| Compound | Symmetry | System | Functional | Remark | Phonon thermal conductivity at 300 K with defect-induced force-constant changes but no mass difference [W m⁻¹ K⁻¹] |
|---|---|---|---|---|---|
| 3C-silicon carbide | F4̄3m | silicon-site copper (Cu_Si), charge state -1, 2 unpaired electrons, free-carrier scattering neglected, defect concentration 1 × 10²⁰ cm⁻³ | r²SCAN + T-matrix and Boltzmann transport | this method missed its lab check on dopants that give free carriers; the defect's scattering is probably a little low; leaves out scattering by the defect's spin or reorientation; may not be converged in the phonon mesh; rough, as its electronic state depends on the k-points; sensitive to a small gap between the defect's levels | 145 |